First-principles data

VNbCN (P4/mmm) (under biaxial strain of -1.2% in the (001) plane) was studied in RPBE, where its theoretical band gap Eg equals 0.00 eV.
Hf8N5 (P-4m2) was studied in DFT (PBEsol), where its theoretical band gap Eg equals 0.00 eV.